DFT-PBE gives TiWO5 (I4mm) a cell volume per atom of 17.8 Å^3/atom. DFT-PBEsol predicts that In5AlSb6 (Cm) has a cell volume per atom of 33.7 Å^3/atom. CHGNet 0.3.0 (machine-learned potential) gives Y2GaIn2As (Amm2) (at 0.5 GPa) a cell volume per atom of 23.8 Å^3/atom. PET-OMat-S (machine-learned potential) predicts that La3Al (Pm-3m) has a cell volume per atom of 30.8 Å^3/atom. CHGNet 0.3.0 (machine-learned potential) gives InGa2ScN4 (P3m1) (-0.5% uniaxial strain parallel to [0001]) a cell volume per atom of 13.4 Å^3/atom. DFT-PBE predicts that MnGeO4 (Cmmm) ((001) plane strained biaxially by +2%) has a cell volume per atom of 9.9 Å^3/atom. DFT-PBEsol predicts that SrZr3O6 (R32) has a cell volume per atom of 13.0 Å^3/atom. DFT-PBE gives Hf2CoP2 (P63/mmc) a cell volume per atom of 15.6 Å^3/atom.